{"formula": "2H-aluminium nitride", "case": "Ta replacing Al (Ta_Al), charge -1, spin 3/2, about Cs symmetry, nucleus: Ta with 5 N at 2.08 to 2.79 Å, part of the defect and with the most spin", "xc": "r²SCAN on HSE06 geometries", "remark": "transition-metal guests' couplings missed their lab check; sensitive to the k-mesh; rough, as it's sensitive to the k-mesh; the orbital term is left out, and may be large; the isotropic part lacks core polarization; in a test radical the isotropic part was over 25% off the all-electron value", "axial ¹⁸¹Ta hyperfine coupling b (A∥ = a + 2b) [MHz]": 27.4}
{"formula": "monoclinic hafnium dioxide", "case": "Sr replacing Hf neighboring Ta replacing Hf (Sr_Hf–Ta_Hf), charge 0, spin 1/2, about C1 symmetry, nucleus: Ta with 7 O at 1.86 to 2.23 Å, part of the defect, 3.87 Å from the atom with the most spin", "xc": "DD-PBE0 on HSE06 geometries", "remark": "transition-metal guests' couplings missed their lab check; the isotropic part lacks core polarization", "axial ¹⁸¹Ta hyperfine coupling b (A∥ = a + 2b) [MHz]": 0.11}
{"formula": "zinc-blende gallium(III) arsenide", "sg": "F-43m, No. 216", "case": "Ta interstitial defect (Ta_i), charge +2, spin 3/2, about Td symmetry, nucleus: Ta with 4 Ga at 2.67 to 2.68 Å and 6 As at 2.84 Å, part of the defect and with the most spin", "xc": "hybrid DFT (HSE06)", "remark": "transition-metal guests' couplings missed their lab check; the orbital term is left out, and may be large; the isotropic part lacks core polarization; in a test radical the isotropic part was over 25% off the all-electron value", "axial ¹⁸¹Ta hyperfine coupling b (A∥ = a + 2b) [MHz]": 0.00}